Computed values

At the PBEsol ΔSCF on r2SCAN+rVV10 geometries level, a surface O atom (bonded to H and 2 Hf; donating an H bond to O; 0.2 Å above the adsorbate-free surface's top heavy atom) beside reacted EtOH (split into C2H5O (on Hf) and H (on O)) on bare amorphous HfO2 (coverage 0.84 per nm²) (remark: its lab check passed, but had no case like this; one small patch, and a learned potential made the glass; other products may be lower) shows an O 1s core-level binding energy (CLBE, from the surface's pre-adsorption vacuum level, aligned to one measured peak) of 536.99 eV and an O 1s core-level shift with respect to the substrate line of 1.22 eV. At the HSE06 ΔSCF on r2SCAN+rVV10 geometries level, a surface O atom (bonded to Si, and to V of the adsorbate; 0.3 Å below the adsorbate-free surface's top heavy atom) beside the adsorbed product of the step O-VO(OiPr)2* → O-VHO(OiPr)* + Me2C=O (earlier: VO(OiPr)3 binds at O-H and loses OiPr as iPrOH) on α-cristobalite SiO$_2$ (101) with silanol number α$_{OH}$ = 4.9 nm⁻² (single silanols) (coverage 0.61 × 10¹⁴ cm⁻²) (remark: its lab check passed, but had no case like this; the product may have lower forms) shows an O 1s core-level binding energy (CLBE, from the surface's pre-adsorption vacuum level, aligned to one measured peak) of 537.30 eV and an O 1s core-level shift with respect to the substrate line of -0.65 eV. At the r2SCAN ΔSCF on r2SCAN+rVV10 geometries level, a surface O atom (bonded to H, and to Zr of the adsorbate; donating an H bond to Cl; level with the adsorbate-free surface's top heavy atom) beside reacted ZrCl4 (split into Cl3HOZr (with OH from the slab, on O) and Cl (on Ge)) on OH/H-terminated Ge(100)-(2×1) (one of each per dimer, all OH on the same side of the dimer row) (coverage 0.78 × 10¹⁴ cm⁻²) (remark: its lab check passed, but had no case like this; other products may be lower) shows an O 1s core-level binding energy (CLBE, from the surface's pre-adsorption vacuum level, aligned to one measured peak) of 536.00 eV. According to r2SCAN ΔSCF on r2SCAN+rVV10 geometries, an O atom (bonded to C, and to Si of the surface) of intact adsorbed hexafluoroacetylacetone (enol) on amorphous Si$_2$N$_2$O slab with 1.7 NH$_2$/nm², 3.4 OH/nm² and 3.4 NH/nm² on its surface (coverage 0.85 × 10¹⁴ cm⁻²) (remark: its lab check passed, but had no case like this; one small patch, and a learned potential made the glass; the surface is metastable, as it has a lower form; at best metastable, as a reacted form is lower) has an O 1s core-level binding energy (CLBE, from the surface's pre-adsorption vacuum level, aligned to one measured peak) of 537.29 eV, an O 1s core-level shift with respect to the substrate line of 0.93 eV, an O 1s core-level shift excluding final-state screening, relative to the same line of the substrate of 0.81 eV and a final-state contribution to the O 1s core-level shift relative to the substrate peak of 0.12 eV. According to HSE06 ΔSCF on r2SCAN+rVV10 geometries, a surface O atom (bonded to H and Al, and to Zr of the adsorbate; 0.1 Å below the adsorbate-free surface's top heavy atom) beside the adsorbed product of the step O-H* + ZrCp(NMe2)3 → O-Zr(C5H5)(NMe2)2* + HNMe2 on hydroxyl-terminated alpha-Al$_2$O$_3$(0001) with 5.1 terminal and 5.1 bridging OH groups per square nanometer (coverage 0.73 × 10¹⁴ cm⁻²) (remark: its lab check passed, but had no case like this; the product may have lower forms) has an O 1s core-level binding energy (CLBE, from the surface's pre-adsorption vacuum level, aligned to one measured peak) of 538.80 eV and an O 1s core-level shift with respect to the substrate line of 2.31 eV. At the HSE06 ΔSCF on r2SCAN+rVV10 geometries level, a surface O atom (bonded to H and 2 Zn; donating an H bond to O; 0.1 Å above the adsorbate-free surface's top heavy atom) beside intact adsorbed H2O on hydroxylated (0001) surface of wurtzite ZnO with 5.6 bridging OH groups per nm² (coverage 0.92 × 10¹⁴ cm⁻²) (remark: the slab has an unscreened polarization field; the slab's own field lowers the top's lines by roughly 0.2 eV against the substrate's; a bond of the surface opens) shows an O 1s core-level binding energy (CLBE, from the surface's pre-adsorption vacuum level, aligned to one measured peak) of 533.73 eV and an O 1s core-level shift with respect to the substrate line of 0.61 eV. According to HSE06 ΔSCF on r2SCAN+rVV10 geometries, a surface O atom (bonded to Mg, and to C of the adsorbate; 2.0 Å above the adsorbate-free surface's top heavy atom) beside intact adsorbed Mo(CO)6 on bare MgO(100) (coverage 0.71 per nm²) (remark: its lab check passed, but had no case like this; a bond of the surface opens) has an O 1s core-level binding energy (CLBE, from the surface's pre-adsorption vacuum level, aligned to one measured peak) of 535.77 eV and an O 1s core-level shift with respect to the substrate line of 2.07 eV. At the HSE06 ΔSCF on r2SCAN+rVV10 geometries level, an O atom (in C9H17N2O3Zr; bonded to 2 O) of the adsorbed product of the step O-Zr(C5H5)(NMe2)2* + O3 → O-Zr(C5H5)(NMe2)(NMeCH2-OOOH)* (earlier: ZrCp(NMe2)3 binds at O-H and loses NMe2 as HNMe2) on hydroxylated monoclinic ZrO2(-111), with 4.5 bridging OH per nm² (coverage 0.75 per nm²) (remark: its lab check passed, but had no case like this; the product may have lower forms; less sure, as electrons probably drifted into a level that the hole pulls down) shows an O 1s core-level binding energy (CLBE, from the surface's pre-adsorption vacuum level, aligned to one measured peak) of 539.63 eV and an O 1s core-level shift with respect to the substrate line of 5.00 eV. At the r2SCAN ΔSCF level, an O atom (bonded to 3 Hf at 2.03 to 2.08 Å; 0.2 Å from the defect's centre; 4.2 Å into the monoclinic HfO2(010) from the electrode's outer plane) at an O vacancy (4.1 Å into the monoclinic HfO2(010) from the electrode's outer plane) in a stack of m-HfO$_2$(010) with TiN(001) top and bottom electrodes and 7.5 additional O atoms per nm² (remark: atoms' shifts narrowly missed their lab check; one small model of the interface; includes a wider rearrangement of the stack; atoms move off their sites; the defect has rebonded away from its first site; a lower structure may be missing; the oxide's binding energies are probably too high) shows an O 1s BE (vs. E$_F$, calibrated to one measured line) of 530.65 eV. At the PBEsol ΔSCF on r2SCAN+rVV10 geometries level, a surface O atom (bonded to 2 H and 2 La; donating an H bond to F, donating an H bond to O; 0.2 Å above the adsorbate-free surface's top heavy atom) beside the adsorbed product of the step O-H* + WF6 → O-WF5* + HF on hydroxyl-terminated hexagonal La$_2$O$_3$(0001) with a surface OH density of 10.0 nm⁻² (coverage 0.83 × 10¹⁴ cm⁻²) (remark: its lab check passed, but had no case like this; one of several forms of this termination; the surface is metastable, as it has a lower form; the product may have lower forms; a little less sure, as it converged slowly) shows an O 1s core-level binding energy (CLBE, from the surface's pre-adsorption vacuum level, aligned to one measured peak) of 536.07 eV. At the r2SCAN ΔSCF level, an O atom (bonded to 3 Zr at 2.00 to 2.25 Å; 1.9 Å from the defect's centre; 5.3 Å into the amorphous ZrO2 from the electrode's outer plane) at an O vacancy (4.1 Å into the amorphous ZrO2 from the electrode's outer plane) in a stack of amorphous ZrO2 between TiN(001) electrodes with 5.2 more O per nm² (remark: atoms' shifts narrowly missed their lab check; one small model of the interface; includes a wider rearrangement of the stack; atoms move off their sites; a lower structure may be missing; the oxide's binding energies are probably too high) shows an O 1s BE (vs. E$_F$, calibrated to one measured line) of 529.89 eV. At the PBEsol ΔSCF on r2SCAN+rVV10 geometries level, an O atom (bonded to H and C; donating an H bond to O) of intact adsorbed HCOOH on chlorinated rutile TiO2(110), with 2.6 terminal Cl and 2.6 bridging Cl per nm² (coverage 0.87 per nm²) (remark: its lab check passed, but had no case like this) shows an O 1s core-level binding energy (CLBE, from the surface's pre-adsorption vacuum level, aligned to one measured peak) of 539.70 eV and an O 1s core-level shift with respect to the substrate line of 3.17 eV.